DFT results

Compound, Symmetry, Functional, Remark, Energy relative to the composition-weighted average of Nb₂Au and V₂Au in their Fmmm forms [meV atom⁻¹]
NbV3Au2, Amm2, LDA, doubtful: it includes the strain energy of another functional's geometry, 17.08
NbVAu, "Cmmm, no. 65", TPSS, doubtful: it includes the strain energy of another functional's geometry, 19.43